Computed values

delafossite YCuO2 (space group R-3m), Hg substituting for Cu, 1 in 7 by DFT-HSE06 => substitution energy 2.12 eV
InAg2MgBa (space group I-4m2, no. 119), cesium replacing barium (Cs(Ba)), 1/5 substitution by DFT (LDA) (remark: doubtful: it includes the strain energy of another functional's geometry) => substitution energy 1.67 eV
ScZrAl (space group I4mm), Hf substituting for Zr, 1 in 9 by r2SCAN+SOC => substitution energy 0.10 eV
TaCl4 (space group C2/m), Sb substituting for Ta, 1 in 12 by mBEEF (remark: doubtful: it includes the strain energy of another functional's geometry) => substitution energy 2.83 eV